We ran r2SCAN meta-GGA on Ti4CoPt3Si4 [Pm] and found that its lattice constant a is 6.292 Å, its lattice constant b is 3.750 Å and its lattice constant c is 7.253 Å.
We ran r2SCAN meta-GGA on Fe at the In position in rocksalt indium(III) nitride [Fm-3m] (1/16 substitution) and found that its lattice constant a is 4.641 Å, its mean distance from the doped site to its 6 nearest neighbours is 2.253 Å and its change in volume per atom is -1.323 %.